At the r2SCAN+rVV10 level, an O dangling bond (backed by two Al) with F in place of the O near the interface of amorphous Al2O3 on monolayer WSe2 (1.3 Å into the amorphous Al2O3 from interface 1) (remark: one site in one model; shallow levels aren't counted) shows a most stable charge state from VBM to CBM of ML WSe<sub>2</sub> of 0.00 e.